Computed values

* GaOF (space group Pnma): HSE06 hybrid DFT average volume per atom 11.4 A^3/atom
* YScO3 (yttrium scandate) (space group Pnma): r2SCAN+U+rVV10 average volume per atom 12.2 A^3/atom
* Sc2(CN2)3 (scandium carbodiimide) (space group R-3c): r2SCAN meta-GGA average volume per atom 13.5 A^3/atom
* Ti3SnO8 (space group Immm): r2SCAN+U average volume per atom 10.9 A^3/atom
* LaBiOSe2 (space group P4/nmm): rev-vdW-DF2 average volume per atom 25.1 A^3/atom
* LuAl7Te16O44 (space group P1): r2SCANh average volume per atom 14.7 A^3/atom
* LaPd2Pt3Si3 (space group Cmcm), non-spin-polarized: r2SCAN meta-GGA average volume per atom 17.2 A^3/atom
* Ba2Mg2Al15 (space group R-3m): r2SCAN meta-GGA average volume per atom 20.1 A^3/atom